## CaNi2In2 (#12)
MS-PBEl results
density of electronic states g(E) within roughly 0.2 eV on either side of the Fermi level: 0.617 states/eV per atom

## TiAl (#51)
r2SCAN+rVV10 results
density of electronic states g(E) within roughly 0.4 eV on either side of the Fermi level: 0.927 states/eV per atom

## Ru2Ir2CuAl3 (R-3m)
PET-OMAD-S (machine-learned potential) results
formation energy from the elements: -0.50 eV/atom

## TiPd5Cu2(100) (#139), t_film = 3.9 Å
PBEsol results
surface energy: 1.90 J m-2

## Ca3CrN3 (#63), neutral vacancy on the calcium sublattice (V_Ca) (site 1 of 2), 28-site supercell, all Δμ = 0 relative to the elemental phases
PBEsol results
defect formation enthalpy ΔH_f: 1.67 eV

## ordered Rb0.5Li0.5Br(100) (#71), t_film = 8.5 Å
HSE06 results
computed band gap: 5.08 eV

## ordered MoSe1.5Te0.5, neutral vacancy on the tellurium sublattice (V_Te) in a sheet, 36-site supercell, all Δμ = 0 relative to the elemental phases
r2SCAN+D3(BJ)-ATM results
defect formation enthalpy ΔH_f: 2.14 eV

## BaSr3Ir2O8 (Amm2)
r2SCAN results
mean atomic volume: 14.3 Å3/atom

## Ir3Sn7 (#229), nickel atom occupying an iridium lattice site (Ni_Ir), sublattice concentration 1/12
r2SCAN+rVV10 results
substitution energy E_sub: 1.29 eV

## V6Ge2P (#157)
r2SCAN+D3(BJ) results
density of electronic states g(E) within roughly 0.4 eV on either side of the Fermi level: 0.828 states/eV per atom

## CrB-type TaB, chlorine atom occupying a boron lattice site (Cl_B), Cl doping level: 7.14%
LDA results
density of electronic states g(E) within roughly 0.4 eV on either side of the Fermi level: 0.301 states/eV per atom

## ordered Mg0.625Zn0.375O (#156)
MS2 results
computed largest energy gap near the Fermi level: 1.951 eV
computed gap between the highest occupied and lowest unoccupied levels: 1.951 eV

## IrZn2Ge(0001) (#194), t_film = 16.4 Å
LDA+SOC results
remark: doubtful
work function φ: 4.14 eV

## ScNi7 (P-6m2), neutral Ni vacancy (site 1 of 3), 24-atom cell
PBEsol+DMFT results
max. long-lived d moment (PM state): 0.233 Bohr magnetons
largest instantaneous d-electron local moment: 1.047 Bohr magnetons

## Pt2Cu (#194)
PBEsol results
density of electronic states g(E) within roughly 0.2 eV on either side of the Fermi level: 0.930 states/eV per atom

## BaPdSi(001) (#198), t_film = 13.3 Å
r2SCAN results
density of electronic states g(E) within roughly 0.2 eV on either side of the Fermi level: 0.477 states/eV per atom

## ordered Sn0.25Ge0.75 (#160), phosphorus atom occupying a germanium lattice site (P_Ge) (next to 4 Ge), P doping level: 8.33%
WC results
density of electronic states g(E) within roughly 0.4 eV on either side of the Fermi level: 0.185 states/eV per atom

## ZnMn3O7 (R-3), Cd substituting for Zn, 1 in 4
r2SCAN+rVV10 results
remark: not the ground state; doubtful: it includes the strain energy of another functional's geometry
substitution energy E_sub: 1.02 eV

## Hf2TaS4Se2 (#156), iron atom occupying a tantalum lattice site (Fe_Ta), sublattice concentration 1/4
HSE06 results
density of electronic states g(E) within roughly 0.4 eV on either side of the Fermi level: 0.142 states/eV per atom

## Ba2TiTaO6 (Fm-3m), Hf substituting for Ta, 1 in 4
LDA results
remark: doubtful: it includes the strain energy of another functional's geometry
substitution energy E_sub: -1.89 eV

## Ca3AgAu2PSb2 (Amm2)
r2SCAN results
mean atomic volume: 23.1 Å3/atom

## TiSiSb(100) (#129), t_film = 9.0 Å
r2SCAN results
surface energy: 1.46 J m-2

## CrMo2Au12 (#87)
r2SCAN results
net magnetic moment μ: 0.58 μ_B/atom

## Hg3Zn5S4Te4 (#6), neutral vacancy on the mercury sublattice (V_Hg) (next to 4 S), 32-site supercell, all Δμ = 0 relative to the elemental phases
HSE06 results
remark: doubtful: it includes the strain energy of another functional's geometry
defect formation enthalpy ΔH_f: 2.52 eV